Simulation summary

Crystal & Space group & Method & m_orb(Mn) for M ∥ c [Bohr magnetons] & Mn orbital magnetic moment (spin quantization axis along a) [Bohr magnetons] \\
\hline
Y3MnGaS7 & P6_3, hexagonal & r2SCAN+SOC & 0.006 & 0.006 \\